Relaxed structures from a DFT study of P on S's site at the perfect screw dislocation in ZnS (F-43m)

They can include metastable forms and reference structures, such as a clean host or a free molecule. Learned potentials proposed many of the starting structures, and made any amorphous part.

The defect in the dipole's cell (PS287Zn288, charge -1), relaxed in r2SCAN:
576
Lattice="20.1315 -18.6379 1.9058 19.5898 18.6379 -1.9058 0 0 15.2456" pbc="T T T"
Zn 24.978 6.638 -0.654
Zn 13.945 9.67 -0.685
Zn 27.187 9.741 -0.748
S 24.981 8.972 -0.604
S 13.947 11.993 -0.637
S 22.78 5.85 -0.54
Zn 18.361 6.577 -0.531
S 18.364 8.908 -0.539
Zn 20.557 9.706 -0.513
S 20.552 12.037 -0.396
Zn 16.131 12.777 -0.438
Zn 22.742 12.834 -0.433
S 16.104 15.1 -0.188
S 22.701 15.164 -0.204
Zn 18.277 15.904 -0.131
S 1.883 -0.382 0.167
Zn 4.061 0.428 0.217
Zn 25.131 -2.646 0.284
S 34.994 -0.45 0.347
Zn 37.173 0.353 0.254
Zn 11.924 -2.744 0.397
S 8.472 -0.351 0.409
S 4.034 2.752 0.444
S 29.74 -3.47 0.632
Zn 32.72 3.443 0.644
Zn 6.223 3.541 0.617
Zn 30.516 0.337 0.743
S 6.227 5.866 0.664
Zn 29.697 -5.759 0.805
S 32.713 5.787 0.788
S 30.515 2.682 0.852
Zn 8.436 6.617 0.883
Zn 28.296 6.611 1.022
Zn 10.644 9.705 0.961
Zn 9.797 -5.764 1.126
S 10.658 2.679 1.065
S 12.856 5.776 1.123
S 28.291 8.951 1.131
Zn 10.637 0.353 1.157
S 26.083 5.879 1.242
S 15.058 8.885 1.234
S 7.594 -6.557 1.307
Zn 12.868 3.443 1.268
Zn 26.081 3.549 1.294
Zn 15.056 6.557 1.279
Zn 23.867 9.737 1.318
S 9.811 -3.431 1.36
S 17.286 2.681 1.442
S 19.473 5.814 1.382
Zn 21.668 6.612 1.368
S 21.671 8.945 1.385
Zn 17.252 9.676 1.365
Zn 31.775 -2.802 1.547
S 28.337 -0.356 1.482
S 23.888 2.759 1.461
Zn 19.48 3.482 1.487
S 17.249 12.004 1.464
S 23.864 12.071 1.451
Zn 19.435 12.803 1.523
Zn 5.293 -2.664 1.635
S 15.131 -0.46 1.567
S 21.736 -0.38 1.737
Zn 17.317 0.351 1.653
Zn 23.919 0.433 1.689
Zn 21.576 15.937 1.732
S 19.396 15.13 1.752
S 19.655 -3.51 2.058
Zn 15.258 -2.765 2.071
Zn 21.839 -2.7 2.081
S 5.17 -0.358 2.105
S 38.306 -0.414 2.128
Zn 0.765 0.392 2.096
S 26.281 -3.442 2.214
Zn 19.75 -15.155 2.322
S 17.519 -6.637 2.345
Zn 19.711 -5.837 2.285
S 13.086 -3.559 2.309
Zn 28.472 -2.648 2.289
Zn 33.833 0.305 2.304
Zn 7.34 0.451 2.317
S 17.561 -15.951 2.371
S 19.748 -12.822 2.428
Zn 21.943 -12.024 2.439
S 21.946 -9.692 2.422
Zn 17.526 -8.968 2.446
S 24.137 -6.565 2.353
Zn 15.326 -12.086 2.534
Zn 24.146 -8.896 2.487
Zn 26.347 -5.779 2.457
S 31.668 -0.52 2.526
S 33.832 2.655 2.517
S 7.337 2.767 2.534
S 15.329 -9.752 2.579
Zn 13.109 -5.874 2.552
S 28.564 -9.691 2.678
Zn 31.606 6.578 2.721
S 30.781 -6.614 2.763
Zn 29.403 3.476 2.795
S 9.544 5.814 2.82
Zn 10.905 -8.92 2.864
Zn 9.541 3.483 2.925
S 29.401 5.819 2.9
S 11.749 8.901 2.896
S 10.905 -6.583 2.986
Zn 11.752 6.573 3.004
Zn 13.952 9.657 3.131
Zn 27.186 9.742 3.063
Zn 32.973 -5.878 3.174
Zn 6.474 -5.786 3.244
S 11.807 -0.523 3.214
S 13.972 2.647 3.206
S 27.195 2.766 3.178
S 16.166 5.778 3.201
Zn 24.974 6.642 3.161
S 24.979 8.975 3.209
S 13.956 11.979 3.186
Zn 16.169 3.446 3.326
S 22.776 5.854 3.273
Zn 18.361 6.576 3.28
S 18.365 8.908 3.272
Zn 20.557 9.706 3.298
S 32.961 -3.566 3.437
Zn 8.594 -2.62 3.42
Zn 13.985 0.307 3.423
Zn 27.215 0.437 3.384
S 20.589 2.721 3.407
Zn 22.78 3.522 3.362
S 20.553 12.037 3.414
Zn 16.139 12.772 3.378
Zn 22.743 12.835 3.378
S 6.425 -3.448 3.491
Zn 35.121 -2.764 3.649
S 18.439 -0.417 3.59
S 25.03 -0.354 3.604
Zn 20.625 0.392 3.62
S 16.106 15.094 3.63
S 22.703 15.164 3.605
Zn 18.279 15.902 3.682
Zn 18.548 -2.735 3.941
S 16.369 -3.545 3.996
S 22.967 -3.472 4.008
S 1.883 -0.382 3.979
Zn 4.06 0.428 4.028
Zn 25.16 -2.663 4.075
Zn 37.173 0.351 4.065
S 20.866 -15.918 4.214
S 20.824 -6.601 4.203
Zn 16.411 -5.869 4.247
Zn 23.022 -5.801 4.238
Zn 11.922 -2.745 4.208
S 34.994 -0.457 4.158
S 8.471 -0.351 4.22
Zn 16.436 -15.194 4.298
Zn 23.054 -15.117 4.259
S 23.054 -12.787 4.348
Zn 18.633 -12.064 4.34
S 18.637 -9.73 4.349
Zn 20.834 -8.932 4.32
S 4.033 2.751 4.255
S 16.437 -12.856 4.423
S 25.255 -9.666 4.411
S 14.219 -6.652 4.446
S 27.458 -6.555 4.404
S 29.676 -3.44 4.383
Zn 6.223 3.541 4.428
Zn 25.252 -11.995 4.461
Zn 14.219 -8.981 4.498
Zn 30.509 0.338 4.55
Zn 32.721 3.44 4.454
S 6.228 5.867 4.476
Zn 27.465 -8.888 4.556
Zn 29.67 -5.764 4.605
S 32.712 5.783 4.599
S 12.011 -9.721 4.74
S 30.515 2.678 4.658
Zn 8.437 6.617 4.696
Zn 28.293 6.61 4.833
Zn 10.641 9.717 4.768
Zn 9.796 -5.764 4.938
S 10.658 2.677 4.876
S 12.857 5.772 4.935
S 28.29 8.95 4.942
Zn 10.637 0.352 4.968
S 26.083 5.867 5.049
S 15.063 8.878 5.048
S 7.594 -6.557 5.118
Zn 12.869 3.44 5.08
Zn 26.084 3.533 5.092
Zn 15.058 6.551 5.093
Zn 23.866 9.74 5.13
S 9.81 -3.431 5.172
S 19.471 5.815 5.194
Zn 21.665 6.614 5.181
S 21.669 8.947 5.198
Zn 17.254 9.672 5.177
Zn 31.773 -2.755 5.348
S 28.334 -0.356 5.293
S 17.284 2.682 5.254
S 23.888 2.753 5.268
Zn 19.476 3.484 5.3
S 17.254 11.999 5.277
S 23.863 12.073 5.263
Zn 19.439 12.802 5.335
Zn 5.295 -2.664 5.445
S 15.128 -0.461 5.378
S 21.738 -0.381 5.544
Zn 17.314 0.352 5.465
Zn 23.925 0.424 5.493
Zn 21.582 15.937 5.541
S 19.405 15.128 5.56
S 19.663 -3.509 5.865
Zn 15.255 -2.765 5.882
Zn 21.851 -2.702 5.885
S 5.17 -0.358 5.916
S 38.305 -0.417 5.94
Zn 0.764 0.39 5.908
S 26.28 -3.446 6.023
Zn 19.748 -15.156 6.133
Zn 19.712 -5.836 6.095
S 13.084 -3.56 6.12
Zn 28.464 -2.633 6.134
Zn 33.835 0.302 6.115
Zn 7.34 0.45 6.128
S 17.558 -15.954 6.182
S 19.747 -12.824 6.239
S 21.945 -9.693 6.233
S 17.52 -6.637 6.156
S 24.136 -6.567 6.166
Zn 15.325 -12.088 6.345
Zn 21.942 -12.025 6.251
Zn 17.526 -8.968 6.257
Zn 24.145 -8.897 6.3
Zn 26.345 -5.78 6.281
S 31.663 -0.518 6.328
S 33.83 2.651 6.328
S 7.337 2.766 6.345
S 15.329 -9.753 6.39
Zn 13.107 -5.875 6.363
S 28.565 -9.69 6.491
Zn 31.606 6.577 6.532
S 30.772 -6.596 6.554
Zn 29.4 3.475 6.605
S 9.544 5.812 6.631
Zn 10.904 -8.921 6.675
Zn 9.541 3.481 6.737
S 29.4 5.818 6.709
S 11.748 8.9 6.698
S 10.904 -6.584 6.798
Zn 11.751 6.574 6.812
Zn 13.949 9.658 6.939
Zn 27.185 9.742 6.874
Zn 32.97 -5.871 6.985
S 11.807 -0.523 7.026
S 13.972 2.647 7.019
S 27.193 2.767 6.984
S 16.166 5.777 7.016
Zn 24.974 6.64 6.965
S 24.979 8.974 7.018
S 13.956 11.978 6.989
Zn 6.474 -5.786 7.056
Zn 16.169 3.445 7.14
S 22.776 5.852 7.082
Zn 18.36 6.576 7.095
S 18.364 8.907 7.087
Zn 20.557 9.706 7.112
S 32.944 -3.562 7.24
Zn 8.594 -2.62 7.232
Zn 13.985 0.307 7.236
Zn 27.211 0.44 7.2
S 20.588 2.72 7.217
Zn 22.78 3.519 7.168
S 20.553 12.037 7.228
Zn 16.137 12.773 7.187
Zn 22.743 12.835 7.191
S 6.425 -3.448 7.303
S 18.437 -0.418 7.399
S 25.027 -0.358 7.41
Zn 20.624 0.391 7.426
S 16.122 15.094 7.429
S 22.703 15.164 7.418
Zn 35.109 -2.769 7.464
Zn 18.289 15.904 7.488
Zn 18.546 -2.736 7.746
S 16.367 -3.546 7.805
S 22.968 -3.472 7.816
S 1.883 -0.382 7.79
Zn 4.06 0.427 7.84
Zn 25.169 -2.67 7.894
Zn 37.171 0.348 7.877
S 20.865 -15.919 8.026
S 20.823 -6.602 8.013
Zn 11.923 -2.745 8.02
S 34.992 -0.459 7.969
S 8.471 -0.351 8.031
Zn 16.435 -15.196 8.11
Zn 23.053 -15.118 8.07
Zn 20.833 -8.933 8.132
Zn 16.41 -5.87 8.057
Zn 23.02 -5.8 8.051
S 29.66 -3.431 8.134
S 4.033 2.75 8.066
S 16.436 -12.858 8.234
S 23.053 -12.789 8.159
Zn 18.632 -12.065 8.152
S 18.636 -9.732 8.16
S 25.255 -9.668 8.222
S 27.457 -6.557 8.218
Zn 6.222 3.538 8.239
Zn 25.251 -11.997 8.274
Zn 14.219 -8.982 8.309
S 14.219 -6.653 8.257
Zn 32.722 3.44 8.266
S 6.226 5.863 8.287
Zn 27.464 -8.887 8.371
Zn 29.669 -5.756 8.417
Zn 30.478 0.346 8.385
S 32.712 5.784 8.41
S 30.515 2.685 8.468
Zn 8.436 6.614 8.506
S 12.011 -9.722 8.55
Zn 28.295 6.612 8.643
Zn 10.639 9.717 8.571
Zn 9.796 -5.764 8.749
S 10.658 2.678 8.688
S 12.855 5.776 8.746
Zn 10.638 0.353 8.78
S 28.29 8.951 8.753
S 7.593 -6.557 8.93
Zn 12.868 3.444 8.892
Zn 26.079 3.545 8.893
S 26.082 5.876 8.856
Zn 15.056 6.555 8.905
S 15.058 8.882 8.86
Zn 23.867 9.737 8.942
S 9.81 -3.431 8.983
S 19.473 5.813 9.007
Zn 21.668 6.611 8.992
S 21.671 8.944 9.01
Zn 17.251 9.675 8.99
S 28.323 -0.373 9.091
S 17.286 2.68 9.067
S 23.887 2.754 9.075
Zn 19.48 3.482 9.112
S 17.25 12.002 9.09
S 23.863 12.071 9.075
Zn 19.435 12.803 9.147
Zn 31.757 -2.763 9.178
S 15.13 -0.461 9.191
Zn 5.295 -2.664 9.258
Zn 17.317 0.351 9.277
Zn 23.918 0.424 9.294
S 21.732 -0.382 9.351
S 19.402 15.13 9.374
Zn 21.58 15.937 9.355
S 19.651 -3.513 9.672
Zn 15.258 -2.765 9.694
Zn 21.835 -2.704 9.681
S 5.171 -0.358 9.728
Zn 0.763 0.39 9.72
S 26.304 -3.438 9.823
S 38.305 -0.416 9.752
Zn 19.747 -15.158 9.944
Zn 19.71 -5.839 9.906
S 13.085 -3.559 9.932
Zn 33.839 0.307 9.927
Zn 7.34 0.45 9.94
S 17.557 -15.956 9.994
S 21.944 -9.695 10.044
S 17.517 -6.639 9.967
S 24.135 -6.567 9.975
Zn 28.561 -2.673 10.019
S 19.745 -12.825 10.05
Zn 21.941 -12.026 10.062
Zn 17.525 -8.969 10.068
Zn 24.145 -8.897 10.112
Zn 26.345 -5.767 10.095
S 31.668 -0.508 10.136
S 33.832 2.656 10.14
Zn 15.325 -12.088 10.156
S 15.328 -9.754 10.201
Zn 13.108 -5.875 10.174
S 7.337 2.766 10.157
S 28.563 -9.697 10.301
Zn 31.607 6.58 10.343
S 30.769 -6.61 10.355
Zn 29.402 3.48 10.418
S 9.543 5.813 10.443
Zn 10.904 -8.92 10.486
Zn 9.541 3.483 10.548
S 29.401 5.823 10.52
S 11.743 8.907 10.512
S 10.904 -6.583 10.609
Zn 11.749 6.581 10.624
Zn 27.186 9.741 10.686
Zn 32.958 -5.861 10.783
S 11.808 -0.522 10.838
S 13.973 2.648 10.83
S 27.187 2.791 10.786
S 16.165 5.779 10.827
Zn 24.978 6.637 10.78
S 24.98 8.972 10.831
Zn 13.944 9.668 10.751
S 13.948 11.987 10.799
Zn 6.474 -5.786 10.868
S 22.779 5.85 10.895
Zn 18.361 6.576 10.905
S 18.364 8.908 10.897
Zn 20.556 9.706 10.923
S 32.982 -3.564 11.027
Zn 8.594 -2.62 11.044
Zn 13.986 0.308 11.047
Zn 27.194 0.469 10.965
S 20.593 2.718 11.03
Zn 16.169 3.446 10.951
Zn 22.786 3.517 10.981
S 20.552 12.037 11.04
Zn 16.128 12.776 10.997
Zn 22.742 12.834 11.003
S 6.425 -3.448 11.115
S 18.441 -0.418 11.213
S 25.018 -0.355 11.212
Zn 20.629 0.388 11.24
S 16.114 15.098 11.245
S 22.702 15.164 11.231
Zn 35.123 -2.767 11.261
Zn 18.283 15.904 11.303
S 16.37 -3.545 11.618
S 22.935 -3.481 11.615
Zn 18.55 -2.737 11.561
Zn 25.119 -2.675 11.644
S 1.883 -0.382 11.602
Zn 4.061 0.427 11.651
Zn 37.167 0.35 11.69
S 20.864 -15.92 11.837
S 20.818 -6.605 11.825
Zn 11.923 -2.744 11.832
S 34.989 -0.455 11.784
S 8.472 -0.351 11.843
Zn 16.436 -15.194 11.922
Zn 23.053 -15.12 11.881
Zn 20.831 -8.935 11.943
Zn 16.411 -5.869 11.869
Zn 23.018 -5.809 11.859
S 4.033 2.751 11.878
S 16.436 -12.857 12.045
S 23.05 -12.791 11.97
Zn 18.632 -12.065 11.963
S 18.635 -9.732 11.971
S 25.248 -9.676 12.033
S 27.451 -6.575 12.021
P 29.701 -3.41 11.961
Zn 25.248 -12.001 12.084
Zn 14.22 -8.981 12.12
S 14.219 -6.652 12.068
Zn 32.72 3.445 12.078
Zn 6.223 3.54 12.051
S 6.227 5.865 12.098
Zn 27.457 -8.892 12.178
Zn 29.658 -5.689 12.209
Zn 30.503 0.331 12.186
S 32.713 5.789 12.221
S 30.516 2.684 12.277
Zn 8.437 6.618 12.318
S 12.011 -9.719 12.361
Zn 10.641 9.727 12.389
S 10.658 2.679 12.499
Zn 28.296 6.611 12.456
Zn 9.797 -5.764 12.561
Zn 10.638 0.354 12.591
S 12.855 5.777 12.557
S 28.291 8.951 12.565
S 7.594 -6.557 12.741
Zn 12.868 3.445 12.703
Zn 26.087 3.537 12.717
S 26.085 5.871 12.672
Zn 15.056 6.558 12.715
S 15.057 8.886 12.67
S 9.811 -3.431 12.795
S 19.474 5.814 12.817
Zn 21.669 6.611 12.803
S 21.671 8.944 12.82
Zn 17.25 9.676 12.8
Zn 23.868 9.737 12.753
S 28.285 -0.228 12.903
S 17.287 2.681 12.877
S 23.893 2.752 12.89
Zn 19.481 3.482 12.922
S 17.248 12.004 12.899
S 23.863 12.071 12.886
Zn 31.685 -2.753 12.974
S 15.131 -0.46 13.002
Zn 19.433 12.803 12.958
Zn 5.294 -2.664 13.069
Zn 17.318 0.351 13.089
Zn 23.928 0.423 13.108
S 21.741 -0.383 13.168
S 19.399 15.13 13.187
Zn 21.578 15.937 13.167
Zn 28.243 -2.537 13.387
S 19.659 -3.511 13.489
Zn 15.259 -2.765 13.506
Zn 21.847 -2.703 13.505
S 5.171 -0.358 13.539
Zn 0.765 0.392 13.53
S 26.166 -3.45 13.64
S 38.306 -0.414 13.562
Zn 19.711 -5.838 13.718
S 13.086 -3.558 13.743
Zn 33.832 0.32 13.744
S 17.559 -15.954 13.805
Zn 19.749 -15.157 13.756
S 17.519 -6.637 13.779
S 24.132 -6.569 13.789
Zn 7.34 0.45 13.752
S 19.746 -12.824 13.862
Zn 21.941 -12.026 13.873
S 21.942 -9.695 13.856
Zn 17.526 -8.968 13.879
Zn 24.143 -8.898 13.921
Zn 26.353 -5.784 13.886
Zn 15.326 -12.085 13.968
S 15.329 -9.751 14.012
Zn 13.109 -5.874 13.986
S 31.663 -0.473 13.978
S 33.836 2.668 13.951
S 7.337 2.767 13.968
S 28.565 -9.694 14.112
S 30.769 -6.602 14.176
Zn 29.407 3.476 14.23
Zn 31.607 6.58 14.155
Zn 10.905 -8.92 14.298
S 9.544 5.814 14.255
S 29.403 5.82 14.333
S 11.746 8.904 14.326
S 10.905 -6.583 14.421
Zn 9.541 3.483 14.36
Zn 11.751 6.579 14.436
Zn 32.951 -5.85 14.591
S 11.808 -0.522 14.649
S 13.973 2.648 14.64
S 27.191 2.795 14.624
S 16.165 5.779 14.636
Zn 6.474 -5.786 14.679
S 32.957 -3.54 14.834
S 20.593 2.719 14.841
Zn 16.169 3.447 14.761
Zn 22.786 3.518 14.793
S 6.425 -3.448 14.926
Zn 8.594 -2.62 14.855
Zn 13.986 0.309 14.858
Zn 27.196 0.472 14.854
S 18.442 -0.418 15.024
S 25.022 -0.343 15.045
Zn 35.112 -2.759 15.072
Zn 20.63 0.39 15.051
S 16.37 -3.545 15.43
Zn 18.551 -2.736 15.373
S 22.947 -3.472 15.45
S 20.867 -15.918 15.648
S 20.822 -6.601 15.637
Zn 16.44 -15.188 15.732
Zn 23.055 -15.117 15.693
Zn 16.411 -5.869 15.681
Zn 23.02 -5.802 15.67
S 23.054 -12.787 15.782
Zn 18.634 -12.062 15.775
S 18.637 -9.729 15.783
S 25.257 -9.665 15.844
Zn 20.833 -8.932 15.754
S 27.469 -6.549 15.835
S 16.439 -12.852 15.857
Zn 25.252 -11.994 15.895
Zn 14.22 -8.98 15.932
S 14.22 -6.651 15.88
Zn 27.466 -8.879 15.985
S 12.012 -9.719 16.174
